formula  symmetry  system  method  E<sub>vac</sub> − E<sub>F</sub> [eV]  observed
Co3 Fe2(105) slab  I4/mmm  -  r²SCAN  4.88  -
Al3 Mn4 Ti2(01-12) slab  P-3m1  -  r²SCAN  3.71  -
AlB2-type magnesium diboride(10-12) slab  -  -  r²SCAN  3.52  -
ScRuSi  Pnma  (112) surface  r²SCAN  4.14  -
Co4 Mg1 Tb1(110) slab  F-43m  -  r²SCAN  3.63  -
B1 Ce2 Pt2 Rh4(113) slab  P4/mmm  -  r²SCAN  3.77  -
Cu2 Ga1 Y3(11-20) slab  P-3m1  -  r²SCAN  3.47  -
Hf6Fe5Cu  Immm  (011) surface  r²SCAN  3.71  -
Se1 Si3 Te2(10-12) slab  P-3m1  -  r2SCAN+rVV10  4.04  -
Co1 Ga1 Zn1(111) slab  Pmmm  -  r²SCAN  4.38  -
tetragonal dichromium boride(103) slab  -  nonmagnetic calculation  r²SCAN  4.52  Cr2B (phase not stated): work function 2.46 eV (thermionic emission)
SrPd2Bi2  P21/m  (11-2) surface  r²SCAN  3.86  -